With r2SCAN, we obtain for NaMg3AlMo5O20 (P-1) an energy above hull of 0.0 meV/atom, a cohesive energy of 5.62 eV/atom and a density of 3.75 g/cm³.

Calculations on intermetallic YNi4Rh (#65) with r2SCAN yield a field gradient Vzz (Y) of 6.06 ×10²¹ V/m², a field gradient's asymmetry (Y) of 0.42, a field gradient Vzz (Rh) of -5.31 ×10²¹ V/m² and a field gradient's asymmetry (Rh) of 0.68.

With r2SCAN, we obtain for intermetallic Ir2ZnIn (#123) an absorption of a small sphere in water (400 to 700 nm) of 17 μm²/μm³ and an absorption of a small sphere in water (700 to 1350 nm) of 7.6 μm²/μm³.

With r2SCAN, we obtain for TiNiAs2 (Pnma) an absorption of a small sphere in water (400 to 700 nm) of 12 μm²/μm³ and an absorption of a small sphere in water (700 to 1350 nm) of 5.2 μm²/μm³.

With r²SCAN+rVV10, we obtain for La4GeSe3 (I4/mmm) a plasma frequency of 3.75 eV, a rms Fermi velocity of 6.20 ×10⁵ m/s, a resistivity times mean free path of 22.4 ×10⁻¹⁶ Ω m², a lowest plasma frequency of 3.46 eV, a highest plasma frequency of 3.88 eV and a resistivity times mean free path along best axis of 21.1 ×10⁻¹⁶ Ω m².

With r2SCAN, we obtain for Na6U2Mo4O21 (sodium uranium molybdenum oxide) (#2) an electrons per atom (filled shells, O 2p) of 4.7 and a band centre from the valence band top (filled shells, O 2p) of -2.13 eV.

Calculations on Cl10K4ORe2 (#139) with r²SCAN+rVV10 yield a sizes of spin moments (with spin-orbit coupling, Re) of 1.02 μB.

Calculations on Cs10SeTe4 (#87) with r²SCAN+rVV10 yield an energy above hull of 22 meV/atom, a cohesive energy of 2.61 eV/atom, a density of 3.80 g/cm³ and a formation energy with spin-orbit coupling of -1.245 eV/atom.

Calculations on As4HfNi3PdTiZr (#6) with r2SCAN yield a resistivity times mean free path along worst axis of 258 ×10⁻¹⁶ Ω m².

Calculations on NaGdP2S6 (P-1) with r2SCAN yield an effective density of valence states at 300 K of 1.5e+20 per cm³, a distance to the next valence band of its spin of 0.06 eV and a distance to the valence top of the other spin of 0.02 eV.

With r²SCAN+rVV10, we obtain for C13H12N4O3S (#11) a volume of 10 Å³/atom.

With r2SCAN, we obtain for TaNi12In3 (P4/mmm) an electrons per atom (filled shells, Ta 5d) of 4.1, a band centre from the Fermi level (filled shells, Ta 5d) of -3.47 eV, an electrons per atom (filled shells, Ni 3d) of 8.9, a band centre from the Fermi level (filled shells, Ni 3d) of -1.81 eV, an electrons per atom (filled shells, In 5s) of 1.3 and a band centre from the Fermi level (filled shells, In 5s) of -6.66 eV.

With r2SCAN, we obtain for intermetallic LaAgAu2 (#225) an electrons per atom (filled shells, La 5d) of 2.4, a band centre from the Fermi level (filled shells, La 5d) of -3.10 eV, an electrons per atom (filled shells, La 4f) of 0.2, a band centre from the Fermi level (filled shells, La 4f) of -3.02 eV, an electrons per atom (filled shells, Ag 4d) of 9.8 and a band centre from the Fermi level (filled shells, Ag 4d) of -4.61 eV.

Calculations on K3Ag3Sb2 (potassium silver antimonide) (#166) with r²SCAN+rVV10 yield a distance to the next valence band of 0.00 eV.

Calculations on Na6RhF12 (P-1) with HSE06 yield a theoretical least direct gap of 0.77 eV.

Calculations on BCsK2P2 (#15) with r²SCAN+rVV10 yield a mean Bader charge (Cs) of 0.73 e, a mean Bader charge (K) of 0.79 e, a mean Bader charge (B) of -1.14 e and a mean Bader charge (P) of -0.59 e.

With r2SCAN, we obtain for intermetallic La2Rh2Pd (#71) a mean Bader charge (La) of 1.37 e, a mean Bader charge (Rh) of -0.99 e and a mean Bader charge (Pd) of -0.77 e.

Calculations on In2ThBr6 (indium thorium bromide) (#15) with r²SCAN+rVV10 yield an electron density of states mass of 2.0 m_e, an effective density of conduction states at 300 K of 6.9e+19 per cm³, a distance to the next conduction band of 0.13 eV, a hole mass of 2.8 m_e, a hole density of states mass of 6.6 m_e and an effective density of valence states at 300 K of 4.2e+20 per cm³.

With r2SCAN, we obtain for intermetallic Zr4Au2In5 (#10) a reflectance (450 nm) of 51 %, a reflectance (550 nm) of 52 %, a reflectance (633 nm) of 55 % and a reflectance (650 nm) of 55 %.

Calculations on BaCu2InSe4 (I-42m) with r²SCAN+rVV10 yield a shear modulus of 19.0 GPa, a Young's modulus of 50.8 GPa, a Poisson ratio of 0.34, a density of 5.79 g/cm³, a hydrostatic bulk modulus of 49.5 GPa and a universal anisotropy index of 0.39.

Calculations on intermetallic Mg5ZnIn2 (#139) with r2SCAN yield a formation energy of -0.1 eV/atom.

With HSE06, we obtain for Ca4SnTe5 (calcium tin telluride) (#139) a theoretical least direct gap of 1.01 eV, a theoretical band gap with spin-orbit coupling of 0.87 eV and a theoretical least direct gap with spin-orbit coupling of 0.87 eV.

With r2SCAN, we obtain for FePt6Sn (P4/mmm) a largest spin moment within a sphere of 3.67 μB.

With r²SCAN+rVV10, we obtain for Fr2CaI2Cl2 (I4/mmm) a mean Bader basin volume (Fr) of 43.3 Å³, a mean Bader basin volume (Ca) of 13.6 Å³, a mean Bader basin volume (I) of 57.7 Å³ and a mean Bader basin volume (Cl) of 33.2 Å³.